Calculated properties

According to r²SCAN, Y3MgO in Pm-3m has a plasma frequency of 3.00 eV, an rms Fermi velocity ⟨v_F²⟩^(1/2) of 4.19 ×10⁵ m/s and a λ × ρ0 of 23.2 ×10⁻¹⁶ Ω m². According to r²SCAN, Hf2Ni2Rh4B in I4/mmm has a plasma frequency of 3.07 eV, an rms Fermi velocity ⟨v_F²⟩^(1/2) of 2.96 ×10⁵ m/s, a λ × ρ0 of 18.1 ×10⁻¹⁶ Ω m², a smallest intraband plasma frequency of 2.62 eV, a largest principal value of ωp of 3.27 eV and a resistivity scaling figure of merit ρλ for the best axis of 16.2 ×10⁻¹⁶ Ω m².